First-principles data

We ran one-shot HSE06 on r²SCAN+rVV10 orbitals and geometries on a free-standing (01-11) La2O3 slab (hexagonal, P-3m1) comprising 6 cation layers (N-substituted ending, 1 replacements of 3 O by 2 N per face per 55 Å² cell, 2×1, hkl relative to a 3.9 Å × 3.9 Å × 6.1 Å cell) (remark: not checked against measurements; the k-mesh can miss a band edge) and found that its average ionization potential of the two surfaces is 3.98 eV, its χ (mean of both faces) is 1.29 eV and its calculated bandgap energy (counting any surface states) is 2.68 eV.
We ran LAK on r²SCAN geometries on an O atom (neighbours Zn at 1.89 Å (which has 3 O), Zn at 1.95 Å (5 O), Zn at 1.98 Å (5 O); 3.06 Å from the defect) at interstitial H (charge -1; as H on metal; nearest metals Zn at 1.6 Å, Zn at 1.6 Å, Ga at 3.0 Å, Zn at 3.5 Å and Zn at 3.6 Å) in non-crystalline Ga-Zn oxide of metal composition Ga:Zn = 1:2 (remark: such values missed their lab check; a learned potential made the glass; usually not the lowest form at this charge; includes a lasting rearrangement of the glass) and found that its C_Q(¹⁷O) is 2.71 MHz and its EFG tensor asymmetry is 0.52.
When TiSi2 in Fddd, No. 70 (C54, axes ordered b < a < c, [100] uniaxial compression, transverse and shear stresses relaxed) is calculated with RPBE, the compressive load per unit instantaneous area at 0.8% axial shortening is 2.44 GPa, the compressive load per unit instantaneous area at 2% axial shortening is 6.41 GPa, the compressive load per unit instantaneous area at 4% axial shortening is 14.0 GPa, the compressive load per unit instantaneous area at 6% axial shortening is 22.8 GPa, the compressive load per unit instantaneous area at 8% axial shortening is 32.8 GPa and the compressive load per unit instantaneous area at 10% axial shortening is 44.0 GPa.
We ran harmonic transition-state theory on rev-vdW-DF2 on SiCl2N(CH3)2* dissociation into SiClN(CH3)2* + Cl* on ScSi(010) (Sc/Si termination, c < a < b setting) (remark: this method missed its lab check on barriers; the saddle has no imaginary mode on a rigid slab) and found that its log10 of the forward rate constant in s⁻¹ at 200 °C is 12.4, its log10 of the forward rate constant in s⁻¹ at 300 °C is 12.4, its log10 of the forward rate constant in s⁻¹ at 400 °C is 12.4 and its log10 of the reverse reaction rate per site in s⁻¹ at unit coverages and 300 °C is 7.6.
We ran PBEsol on HSE06 geometries on an O vacancy with 2 N in place of 2 O beside it (charge 0; 0.2 Å into the amorphous InGa3Zn2O8 from the interface; nearest its centre are N at 1.2 Å, Ga at 1.2 Å and Hf at 1.8 Å) in a stack of amorphous HfO2/amorphous InGa3Zn2O8 heterostructure (remark: atoms' shifts narrowly missed their lab check; one small model of the interface; includes a wider rearrangement of the stack; atoms move off their sites) and found that its initial-state Hf 4f binding energy shift due to the defect, for a single atom 3.9 Å from the defect centre is -0.59 eV, its initial-state O 1s BE shift due to the defect for the atom with the lower of 2 distinct values 4.0 Å from its center is -0.14 eV, its defect-induced chemical shift of the oxygen 1s binding energy (initial state, one atom, higher-valued of 2 environments at 4.0 Å from the defect centre) is 0.90 eV, its initial-state O 1s BE shift due to the defect for the atom with the lower of 2 distinct values 4.2 Å from its center is 0.01 eV, its defect-induced chemical shift of the oxygen 1s binding energy (initial state, one atom, higher-valued of 2 environments at 4.2 Å from the defect centre) is 0.63 eV and its initial-state O 1s binding energy shift due to the defect, for a single atom 4.3 Å from the defect centre is -0.60 eV.
When an F atom (bonded to S, and to Zr of the surface) of intact adsorbed SF6 on hydroxylated monoclinic ZrO2(-111) surface (4.5 bridging OH/nm²) (surface concentration Γ = 0.75 nm⁻²) is calculated with PBEsol ΔSCF on r²SCAN+rVV10 geometries (remark: its lab check passed, but had no case like this; less sure, as electrons probably drifted into a level that the hole pulls down), the F 1s binding energy (referenced to the vacuum level of the adsorbate-free surface, calibrated to one measured line) is 693.55 eV.
We ran r2SCAN on gadolinium at the boron position (GdB) in zinc-blende BP and found that its N_unpaired (excluding 4f, q = +1) is 1 and its N_unpaired (excluding 4f, q = 0) is 0.0.
When the reaction HfH(cyclo[CCHCHCHCH])Cp(NH)* → HfHCp(NH)* + cyclo[CCHCHCHCH]* on Hf/N-terminated HfN(100) is calculated with r²SCAN+rVV10//rev-vdW-DF2 (remark: this method puts whole depositions too far uphill), the reaction energy with each species adsorbed separately is 0.62 eV.
We ran r2SCAN on InP in P63mc, No. 186 (wurtzite phase, under pure shear stress on the (0001) plane in the [2-1-10] direction) and found that its separation of the indium–phosphorus neighbours most extended by the load when sheared to 0% strain is 2.564 Å, its separation of the indium–phosphorus neighbours most extended by the load when sheared to 1.4% strain is 2.564 Å, its separation of the indium–phosphorus neighbours most extended by the load when sheared to 3.5% strain is 2.564 Å, its separation of the indium–phosphorus neighbours most extended by the load when sheared to 7% strain is 2.568 Å, its separation of the indium–phosphorus neighbours most extended by the load when sheared to 10.5% strain is 2.573 Å and its separation of the indium–phosphorus neighbours most extended by the load when sheared to 14% strain is 2.580 Å.
We ran HSE06 ΔSCF on an N atom (bonded to 1 Al at 1.90 Å and 3 Ga at 1.94 to 1.98 Å; 3.2 Å from the defect's centre; 6.0 Å into the Al0.25Ga0.75N from the interface at the Ga face (0001) of GaN) at an N vacancy (charge +1; 6.1 Å into the Al0.25Ga0.75N from the interface at the Ga face (0001) of GaN) in a stack of pseudomorphic Al0.25Ga0.75N on GaN(0001) (remark: atoms' shifts narrowly missed their lab check; one small model of the interface; the alloy is an ordered stand-in; includes this model's interface dipole) and found that its N 1s core-level shift relative to the mean binding energy inside defect-free GaN is 0.31 eV.
When an O atom (bonded to 3 Ga; 2.93 Å from the defect) at an O vacancy holding one H (charge +1; as H on metal; the missing O was bonded to 1 In, 2 Ga and 1 Zn; nearest metals Ga at 1.8 Å, In at 2.3 Å, Ga at 2.8 Å, Zn at 2.9 Å and Zn at 3.2 Å) in amorphous oxide with a metal composition of In:Ga:Zn = 1:4:1 is calculated with HSE06 on r²SCAN geometries (remark: such values missed their lab check; a learned potential made the glass; the sign means little, as η is near 1), the C_Q(¹⁷O) is 4.26 MHz.
We ran transition-state theory on rev-vdW-DF2 with r²SCAN+rVV10's prefactor on a single Mn adatom on graphene under 1.5% of biaxial tension (remark: the same calculation in r2SCAN+rVV10 missed its lab check on barriers; only a scale, as the barrier is under 3 kT) and found that its surface-diffusion hop rate per path, lowest-barrier direction, 25 °C is 4.5e+11 s⁻¹, its surface-diffusion hop rate per path, lowest-barrier direction, 100 °C is 6.8e+11 s⁻¹, its surface-diffusion hop rate per path, lowest-barrier direction, 250 °C is 1.1e+12 s⁻¹ and its surface-diffusion hop rate per path, lowest-barrier direction, 400 °C is 1.4e+12 s⁻¹.
When dissolved La in Ni3Si in Pm-3m (rich limits set by the pure elements or spontaneous vacancies, ignoring other compounds) is calculated with r2SCAN (remark: this method missed its lab check; this route is in doubt), the equilibrium activation energy Q for diffusion via Ni vacancies in the Ni-rich limit, measured from its lowest-energy site is 4.38 eV and the equilibrium activation energy for diffusion by the Ni vacancy mechanism, relative to its most stable site (Si-rich limit) is 1.48 eV.
We ran harmonic transition-state theory on RPBE//rev-vdW-DF2 on the reaction OH* → H* + O* on Ir(100) and found that its log10 of the forward rate constant in s⁻¹ at 200 °C is 5.4, its log10 of the forward rate constant in s⁻¹ at 300 °C is 6.8, its log10 of the forward rate constant in s⁻¹ at 400 °C is 7.7 and its log10 of the reverse reaction rate per site in s⁻¹ at unit coverages and 300 °C is 6.2.
When the saddle point for the gas-phase Nb(CH3O)5 + O → Nb(CH3O)4(HCHO) + OH abstraction reaction (S = 1 pathway) is calculated with ωB97X-D3(BJ), the bond-breaking C···H distance is 1.21 Å, the bond order (Mayer) of the C–H bond undergoing cleavage is 0.71, the O-H distance (forming bond) is 1.47 Å and the Mayer bond order of the forming O-H bond is 0.26.
We ran r2SCAN on the indium–gallium complex (InGe–GaGe) in diamond-cubic Ge in Fd-3m, No. 227 (N↑ − N↓ equivalent to 1 μB at q = -1 and 0 μB at q = -2) (remark: a lower electronic state was found; the pair isn't bound at some charges) and found that its mass-weighted atomic displacement between the relaxed -1 and -2 charge states is 1.86 amu^½ Å and its largest atom displacement on changing charge state, -1/-2 is 0.07 Å.
When the reaction CH3CH(CH3)OH* → CH3CH(CH2)OH* + H* on Mo(110) precovered with 2.3 (Cp) per nm² (1.75 nm² cell) is calculated with optB88-vdW//rev-vdW-DF2 (remark: the same calculation in rev-vdW-DF2 missed its lab check on clean surfaces' barriers), the activation energy from the adsorbed reactant is 0.81 eV.
We ran r²SCAN ΔSCF on r²SCAN+rVV10 geometries on a C atom (in C6H19HfN3; bonded to 3 H and N; C-N 1.46 Å; one of 4 alike) of reacted Hf(NMe2)4 (split into C6H19HfN3 (with H from the slab, on Hf and O) and C2H7N (with H from the slab, with no bond to the surface)) on hydroxylated (-111) surface of monoclinic HfO2 (2.3 terminal OH/nm², 2.3 bridging OH/nm², 2.3 H2O/nm²) (surface concentration Γ = 0.76 nm⁻²) (remark: its lab check passed, but had no case like this; other products may be lower) and found that its C 1s binding energy (referenced to the vacuum level of the adsorbate-free surface, calibrated to one measured line) is 289.91 eV.
When CH3CH(CH3)OH on the (111) surface of rhodium precovered with 6.0 chlorine atoms per nm² (surface cell area 1.01 nm²) is calculated with optB88-vdW//rev-vdW-DF2 (remark: the same calculation in rev-vdW-DF2 missed its lab check on clean surfaces), the adsorption energy, with more negative values meaning stronger binding is -1.01 eV and the E_ads − E_ads(clean surface), positive if weaker is -0.12 eV.
We ran HSE06 on a Si dangling bond (backed by three O) near the interface of SiO2 on Si(110) (4.3 Å into the amorphous SiO2 from interface 2, total charge 0, reaction: Si-H + HCl → Si-Cl + H2) (remark: one path at one site in one model; the reactants have a lower arrangement; not checked against measurements) and found that its activation energy of the forward reaction is 1.04 eV and its EFS − EIS is -1.52 eV.
We ran r2SCAN on (111) cleavage through a layer of interstitial B in Al in Fm-3m, No. 225 (1 B per 4 primitive in-plane unit cells (planar density 3.63 × 10¹⁴ cm⁻²), electrically neutral cell, fracture plane between layers 2.30 Å apart, B inside the crystal before fracture) and found that its Bader charge on B is -3.61 e and its nearest B–Al separation is 2.122 Å.
When the reactant complex of the gas-phase abstraction Rh(EtCp)(cod) + H → Rh(cyclo[C(CH2CH2)CHCHCHCH])(cod) + H2 (doublet; cod: 1,5-cyclooctadiene) is calculated with ωB97X-D3(BJ), the S_rel (298 K, 1 bar, separated reactants as zero) is -83.4 J/(mol K), the d(Rh–H) of the additional bond between the reactants is 1.56 Å, the order of the additional rhodium-hydrogen bond between the two reacting species from Mayer analysis is 0.84, the sum of Hirshfeld atomic charges Σq over the fragment from reactant 1 is 0.09 e and the total spin population on the atoms of the first reactant is 1.00.
When the reaction Ru(cymene)(chd)* → Ru(cyclo[CH2CHCHCHCHCH])(cymene)* + H* on Ru(10-15) (chd: 1,3-cyclohexadiene, cymene: p-cymene) is calculated with optB88-vdW//rev-vdW-DF2 (remark: the same calculation in rev-vdW-DF2 missed its lab check; an adsorbate's ring lies on the surface, and has nearly left its metal), the activation energy from the adsorbed reactant is 0.15 eV.
We ran r²SCAN+rVV10 on an N atom (in C10H31N5Ta, which has no bond to the surface; bonded to 2 C and Ta; one of 4 alike) of reacted Ta(NMe2)5 (turned into C10H31N5Ta (with H from the slab, with no bond to the surface)) on OH- and NH-covered beta-phase Si3N4(0001) (6.0 and 6.0 per nm², respectively) (surface concentration Γ = 0.67 nm⁻²) (remark: the surface is metastable, as it has a lower form; other products may be lower) and found that its shortest N–C bond is 1.45 Å, its largest bond length d(N–C) is 1.46 Å, its N–Ta bond length is 1.96 Å and its vertical distance above the highest heavy atom of the adsorbate-free surface is 3.8 Å.